DFT results

With GGA-PBEsol, we obtain for Pd₇InSb₂As₂ (C2/m) (remark: doubtful: it relaxed to a cell whose proportions differ from the given one's by over 8%) a mean atomic volume of 18.9 Å³/atom.
Calculations on Mg₂Cd₃S₂Se₃ (Cm) with r²SCAN yield a mean atomic volume of 26.3 Å³/atom.
Calculations on Fr5Br2I3 (C2/m) with r²SCAN yield a mean atomic volume of 58.1 Å³/atom.
With HSE, we obtain for RbGaPH (P3m1) a mean atomic volume of 21.6 Å³/atom.
With MACE-MPA-0 (machine-learned potential), we obtain for EuPd₅ (Cmmm) a mean atomic volume of 18.9 Å³/atom.
With r²SCAN, we obtain for CaLa₂Ni₄Ga₂ (C2/m) a mean atomic volume of 19.3 Å³/atom.
Calculations on In₂Ga₂AsSb₃ (P3m1) with GGA-PBEsol yield a mean atomic volume of 30.1 Å³/atom.
Calculations on Ta3MoC4 (Pm-3m) with PET-MAD-S 1.6 (machine-learned potential) yield a mean atomic volume of 10.9 Å³/atom.
Calculations on Nb4CoRh3 (Fmm2) with GGA-PBEsol yield a mean atomic volume of 15.0 Å³/atom.
With GGA-PBEsol, we obtain for Ba₃CaZn₄Sn₄ (C2/m) a mean atomic volume of 28.9 Å³/atom.
Calculations on ZrTaSi (P4/nmm) with PET-MAD-S 1.6 (machine-learned potential) yield a mean atomic volume of 18.2 Å³/atom.
Calculations on Pt₂NiCu₄ (C2/m) with PET-OMat-S (machine-learned potential) yield a mean atomic volume of 13.0 Å³/atom.
Calculations on Hf₃Ta₃ZrV₂ (R3) with GGA-PBEsol yield a mean atomic volume of 18.3 Å³/atom.
With r2SCAN+rVV10, we obtain for Ta₅W₄Co (P4/mmm) a mean atomic volume of 16.2 Å³/atom.
With rev-vdW-DF2, we obtain for CuNCO (P21/m) (remark: doubtful) a mean atomic volume of 13.2 Å³/atom.
Calculations on La₂Pt₂NiPd₇ (C2/m) with MACE-MPA-0 (machine-learned potential) yield a mean atomic volume of 18.6 Å³/atom.